MgIn2SiP4 in I-42m / r2SCAN meta-GGA / D_calc 3.63 g/cm3 / energy above the convex hull of competing phases 7 meV per atom / cohesive energy 3.54 eV/atom
RbCaLuSe3 in P21/m / r²SCAN+rVV10 / atomic volume 28.1 Å³/atom
ferroelectric orthorhombic ZrO2 / r2SCAN meta-GGA / ion-clamped dielectric constant 5.04 / wavenumber of the lowest optical phonon at the Γ point 121 cm⁻¹ / highest zone-centre vibrational frequency including the LO shift 792 cm⁻¹; vs expt.: ZrO2 (phase not stated): electronic permittivity = 4.8 (from refractive index squared)
TlBaLaCuO5 in P21 / r2SCAN meta-GGA / magnetic moment 0.00 μ_B/atom
6H-RbMnCl3 / r²SCAN+rVV10 / magnetic moment 0.00 μ_B/atom
Nb3NiB4 in Pmmm / DFT (PBE) / formation energy per atom -0.69 eV/atom
Li2Mn3Fe2O10 in Cm / r²SCAN+U / calculated smallest valence-to-conduction band separation at the same k-point 1.32 eV
LiVN2 in R-3m / r2SCAN meta-GGA / D_calc 4.09 g/cm3 / energy above the convex hull of competing phases 91 meV per atom / cohesive energy 4.88 eV/atom
VNiPt in Imm2 / r2SCAN meta-GGA / bulk modulus 255 GPa
Na4ScO2F3 in P63mc / r2SCAN meta-GGA / magnetic moment 0.00 μ_B/atom
Fe7Ga in Fm-3m / r2SCAN meta-GGA / atomic volume 12.2 Å³/atom
CrMn2FeP4 in Cc / r2SCAN meta-GGA / formation energy per atom -0.50 eV/atom